Calculated properties

At the r2SCAN+rVV10 level, the reaction NH3(g) → NH2* + H* (dissociative adsorption) at the two atoms of one dimer (bare Ge and bare Ge) on otherwise H-covered Ge(001)-2×1 (2.56 nm² cell) shows a N-Ge bond length of the newly formed bond in the product of 1.86 angstrom and a H-Ge bond length of the newly formed bond in the product of 1.54 angstrom.